DFT results

V_O with added N near the a-Al2O3/a-InGaZnO4 interface, a-Al2O3 side of interface 2, d = 0.4 Å
functional: HISS
remark: one site in one model; a metastable level in HSE06; includes a wider rearrangement of the stack; an unsure charge correction; the same calculation in HSE06 missed its lab check
transition level above valence band of amorphous InGaZnO4 (+4/+3): 2.78 eV

elementary step C2H2* → 2CH* on the Cu(111) surface
functional: rev-vdW-DF2
remark: the saddle has no imaginary mode on a rigid slab
C-C distance in the transition state (breaking bond): 2.45 Å
net Bader charge on the adsorbate in the transition state: -0.94 e
zero-point correction to the forward barrier: -0.09 eV

gaseous TeH(CF3), name: hydrido(trifluoromethyl)tellurium
functional: ωB97M-V//ωB97X-D3(BJ)
Te 5p share of the orbital emptied by vertical ionization: 96 %
root-mean-square radius of the orbital emptied by vertical ionization: 1.6 Å

a Ga dangling bond (backed by three As) near the interface of HfO2 on GaAs(110), 1.0 Å into the GaAs from interface 1, the upper (110) face of GaAs against HfO2, total charge 0, reaction: Ga• + H2 → Ga-H + H
functional: RPBE + transition-state theory with a kT/h prefactor
remark: one path at one site in one model; the H2 is bound to the site; the released atom ends up bonded, not free; not checked against measurements
log10 of the zero-point-corrected forward rate per second (at 125 °C): 5.3
log10 of the zero-point-corrected forward rate per second (at 400 °C): 8.7

amorphous In-Ga-Zn oxide (In:Ga:Zn = 5:1:3), O atom (bonded to 3 In and 1 Zn at 1.86 to 2.33 Å), defect-free, quenched sample 3
functional: DFT (r2SCAN)
remark: such values missed their lab check; a learned potential made the glass; the sign means little, as η is near 1
quadrupole coupling C_Q of ¹⁷O: -1.43 MHz
field-gradient asymmetry η: 0.98

Si(110) surface with all other surface sites capped by H, reaction GeH3* → GeH* + H2(g) (elimination from an adsorbed fragment; the group's H leaves with one of its own H atoms) at two bonded surface atoms (Si-GeH3 and Si-H), 1.25 nm² supercell
functional: ωB97M-V//r2SCAN+rVV10 with a CCSD(T) cluster correction
remark: not checked against measurements; a higher saddle may lie on the way; the saddle covers only part of the step; the surface rearranged as it relaxed
activation barrier: 1.89 eV
reverse barrier (from the adsorbed products): 0.49 eV

β-Si3N4(0001) with 6.0 NH2 and 6.0 NH per nm², reaction N-WCl4* + NH3 → N-WCl3(NH2)* + HCl (co-reactant's ligand exchange; following N-H* + WCl5 → N-WCl4* + HCl; the grafted W is bonded to one N of the surface; one surface proton has also moved), 1.50 nm² cell
functional: transition-state theory on RPBE//r2SCAN+rVV10
remark: r2SCAN+rVV10 missed its lab check on barriers; the products lie above the transition state
log10 of the rate constant of crossing the barrier in s⁻¹ (from the adsorbed state, 300 °C): 3.6
log10 of the rate constant of crossing the barrier in s⁻¹ (from the adsorbed state, 400 °C): 4.8

Si3W5 (I4/mcm, No. 140), off-center O_W, W 4b site
functional: RPBE
remark: not checked against measurements; may not be converged with the cell's size
formation energy relative to that of O's most stable site (extreme W-rich limit, where a native defect costs no energy): 0.21 eV
formation energy relative to that of O's most stable site (extreme Si-rich limit, where a native defect costs no energy): 0.00 eV
formation energy relative to that of O's most stable site (chemical potentials midway between their two extremes): 0.00 eV

ZrO2 in the monoclinic P21/c phase, La substituting on 6.25% of cation sites and H on 3.12% of anion sites, fully relaxed Zr30La2O62H2 supercell, one special quasi-random structure
functional: r2SCAN+rVV10
effective coordination number of La: 6.6
mean bond length of La: 2.340 Å
effective coordination number of Zr: 6.7
mean bond length of Zr: 2.142 Å
effective coordination number of O: 3.4
mean bond length of O: 2.150 Å

Cu2LiSi (Fm-3m, No. 225), DFT-r2SCAN optimised crystal structure
functional: r2SCAN + Boltzmann transport with a constant mean free path
remark: this method missed its lab check
apparent carrier density from the size of the mean Hall coefficient at 295 K: 3.84 ×10²² cm⁻³
Hall mobility at 295 K per nm of mean free path: 1.78 cm²/(V s)

amorphous Ga-Zn oxide (Ga:Zn = 5:1), Ga atom (bonded to 5 O; to 4 O without the defect; 2.96 Å from the defect) at an O vacancy holding one H (charge -1; as H on metal; the missing O was bonded to 3 Ga; nearest metals Ga at 1.5 Å, Ga at 1.7 Å, Ga at 1.9 Å, Ga at 3.3 Å and Ga at 3.5 Å)
functional: LAK on r2SCAN geometries
remark: such values missed their lab check; a learned potential made the glass; metals trap two of the electrons, and in HSE06 such forms are almost never as stable as charge +1; the sign means little, as η is near 1
quadrupole coupling C_Q of ⁷¹Ga: -21.2 MHz

zinc-blende BP (F-43m), interstitial Mg, charge +2, no free-carrier scattering, 1e20 defects/cm³
functional: r2SCAN + T-matrix and Boltzmann transport
remark: this method missed its lab check on dopants that give free carriers
lattice thermal conductivity at 300 K (with only the defect's force-constant change, as if it had no mass): 291 W/(m K)

tetragonal rutile O2Sn, nickel-on-tin substitution (NiSn), neutral charge state
functional: DFT (PBEsol)
on-site force constant of Ni (softest direction): 20.4 eV/Å²
on-site force constant of Ni (intermediate direction): 23.6 eV/Å²
on-site force constant of Ni (stiffest direction): 29.2 eV/Å²

gas-phase dissociative electron attachment e⁻ + SnMe3(OCH2CF3) → SnMe2(OCH2CF3) + CH3⁻
functional: B2GP-PLYP-D3(BJ)//ωB97X-D3(BJ)
remark: not checked against measurements
thermochemical threshold energy at 0 K: 2.95 eV

N dangling bond with three Ga back bonds close to the interface of SiO2 on (1-100) GaN, z = 0.9 Å into GaN, with z = 0 at interface 2
functional: TASK
remark: one site in one model; the same calculation in HSE06 failed its lab check on Si and SiC
transition level above valence band of GaN (0/-1): 0.90 eV

amorphous WO3 with 4.1 OH per nm² (a model of tungsten's native oxide), RuO4 adsorbed, 1.46 nm² cell, gas at 10 Pa
functional: transition-state theory on ωB97M-V//r2SCAN+rVV10
remark: not checked against measurements; one patch of a glass that a learned potential made
log10 of the equilibrium fractional coverage by the intact molecule, ignoring reactions (250 °C): -6.3